Calculated properties

| compound | symmetry | system | theory | result |
|---|---|---|---|---|
| α-quartz silica | - | Cr dopant on a Si site (Cr_Si), +1 charge state, S = 1/2, symmetry close to C2 | DD-PBE0 on HSE06 geometries | total spin population on the Cr atoms 1.01 electrons; total spin population on the O atoms -0.02 electrons; total spin population on the Si atoms 0.01 electrons |
| wurtzite zinc oxide | P6_3mc, no. 186 | Cr dopant on a Zn site (Cr_Zn), q = +2, S = 1, approx. C3v | PBEsol on HSE06 geometries | total spin population on the Cr atoms 1.78 electrons; total spin population on the O atoms 0.16 electrons; total spin population on the Zn atoms 0.06 electrons |